Simulation summary

Task: estimate the PBE+U result for Cd4NiEu (Cmcm, no. 63).
Answer: net moment 1.19 μB/atom

Q: What does DFT (PBEsol) give for Fe2SrO4 (Imma, no. 74)?
A: The net moment is 0.01 μB/atom.